compound, case, theory, remark, quadrupole coupling C_Q of ¹⁷O [MHz], field-gradient asymmetry η
a-InGaZnO4, "O atom (bonded to 2 In and 1 Ga at 1.85 to 2.14 Å) (the lower in coupling of 2 such), quenched sample no. 4, free of defects", r2SCAN meta-GGA, such values missed their lab check; a learned potential made the glass, -3.70, 0.76